Calculated properties

CsLuGeSe3 in No. 11
functional: r2SCAN+rVV10
formation enthalpy: -1.41 eV per atom

Mn2TaO5 in No. 63
functional: r2SCAN+U
formation enthalpy: -2.50 eV per atom

RbLiSnCl4 in No. 11
functional: r2SCAN+rVV10
formation enthalpy: -1.76 eV per atom

C18H17N3O in No. 4
functional: r2SCAN+rVV10
formation enthalpy: -0.08 eV per atom

CaY2Sc in No. 123
functional: DFT (r2SCAN)
formation enthalpy: 0.07 eV per atom

HoAgTe2 in P-421m
functional: r2SCAN+rVV10
formation enthalpy: -1.07 eV per atom

BaHgSn in P63/mmc
functional: DFT (r2SCAN)
formation enthalpy: -0.70 eV per atom

La2FePtN in No. 123
functional: DFT (r2SCAN)
formation enthalpy: -0.99 eV per atom

CrRh6Ir2 in C2/m
functional: DFT (r2SCAN)
formation enthalpy: -0.07 eV per atom

YSc3 in No. 44
functional: DFT (r2SCAN)
formation enthalpy: 0.04 eV per atom

LaRuPd2Ga4 in No. 166
functional: DFT (r2SCAN)
formation enthalpy: -0.64 eV per atom

Tl6TeO6 in R-3
functional: DFT (r2SCAN)
formation enthalpy: -0.92 eV per atom

Gd2PuO6 in No. 71
functional: DFT (r2SCAN)
formation enthalpy: -3.31 eV per atom

YMgB in No. 63
functional: DFT (r2SCAN)
formation enthalpy: -0.34 eV per atom

CuPdO3 in No. 2
functional: r2SCAN+U
formation enthalpy: -0.63 eV per atom

Ra3P6O6N8 in P-3
functional: DFT (r2SCAN)
formation enthalpy: -1.76 eV per atom